DFT results

Task: estimate the r2SCAN meta-GGA result for the (10-11) surface plane of SnGe₂ [P-3m1, no. 164] (H-terminated 10.5 Å slab).
Answer: work function 4.24 eV

Task: estimate the DFT (PBE) result for the (110) surface of TiTaRu2 [P4/mmm] (6.6 Å film).
Answer: work function 4.57 eV

Q: What does PBE+D3(BJ) give for an atomically thin sheet of TaMoS₄ [Pmmn, no. 59] (2-layer)?
A: The work function is 5.94 eV.

Q: What does DFT (PBE) give for the (110) surface plane of Ni₂ZnCu [Fm-3m, no. 225] (slab thickness = 4.0 Å)?
A: The work function is 4.72 eV.

Q: What does DFT-LDA give for the (100) surface plane of FeB-type TiSi [Pnma, no. 62] (slab thickness = 9.8 Å)?
A: The work function is 3.28 eV.

Q: What does WC give for a bismuth-on-selenium substitution (next to 6 Ge) in a sheet of ScGe₂SbSe₅ (Bi doping level: 20%) (remark: doubtful)?
A: The work function is 4.77 eV.

Q: What does DFT (PBEsol) give for a (001) film of Al2Cu (about 13 Å thick ({111} on the underlying cubic axes), with Ni for the outermost Cu)?
A: The work function is 4.44 eV.

Task: estimate the DFT (PBE) result for the (001) surface plane of V₂B₃ [Cmcm, no. 63] (slab thickness = 6.0 Å).
Answer: work function 4.77 eV

Q: What does DFT (PBE) give for the (0001) surface plane of trigonal Te (slab thickness = 9.9 Å)?
A: The work function is 4.49 eV.
In experiments on Te (P3121), the work function is 4.73 eV (approximate, photoelectric threshold).

Q: What does r2SCAN meta-GGA give for the (110) surface plane of NiCuAl [I4mm, no. 107] (slab thickness = 10.3 Å)?
A: The work function is 4.88 eV.

Q: What does DFT-LDA give for the (010) surface of TaW3Si8 [Cmmm] (7.9 Å film)?
A: The work function is 4.51 eV.

Q: What does DFT (PBEsol) give for the (001) surface of Co3Pd2 [C2/m] (12.3 Å film)?
A: The work function is 4.58 eV.

Q: What does r2SCAN meta-GGA give for the (11-20) surface of PtHg2GaPb2 [R-3m] (7.1 Å film)?
A: The work function is 4.07 eV.

Task: estimate the r2SCAN meta-GGA result for the (110) surface plane of TaNbN₂ [Cmc2₁, no. 36] (slab thickness = 12.3 Å).
Answer: work function 2.88 eV

Q: What does DFT (PBE) give for the (001) surface of W2MoSi6 [C2/m] (8.9 Å film)?
A: The work function is 4.08 eV.

Q: What does DFT-LDA give for an atomically thin sheet of TiSnS₄ [C2/m, no. 12] (2-layer)?
A: The work function is 6.35 eV.